Simulation summary

- bare TiN(100) vs. amorphous SiO$_2$ (4.1 OH nm⁻²), initial uptake of Mo(C6H6)2 after the inhibitor acetylacetone (enol) (100 Pa; a layer with a one-molecule gap in each cell wherever it stays), 10 Pa precursor partial pressure: transition-state theory on optB88-vdW//r²SCAN+rVV10 (no better than guessing on published processes) (remark: r2SCAN+rVV10 missed its lab check on sticking probabilities; first steps on ideal surfaces, not a film's selectivity; one patch of a glass that a learned potential made; the limits are for a further step that takes 1 s or no time; the slab has a lower form; this approach missed its lab check on selectivity; uptake on SiO2 may be too low; uptake on TiN(100) is rough) lower-bound log₁₀ uptake-rate ratio, TiN(100)/SiO$_2$, at 150 °C -16.5, lower-bound log₁₀ uptake-rate ratio, TiN(100)/SiO$_2$, at 250 °C -13.6, lower-bound log₁₀ uptake-rate ratio, TiN(100)/SiO$_2$, at 350 °C -11.4, upper limit of the common logarithm of the ratio of the uptake rate on the (100) surface of TiN to that on SiO$_2$ at 150 °C -13.2, upper limit of the common logarithm of the ratio of the uptake rate on the (100) surface of TiN to that on SiO$_2$ at 250 °C -7.9, upper limit of the common logarithm of the ratio of the uptake rate on the (100) surface of TiN to that on SiO$_2$ at 350 °C -4.3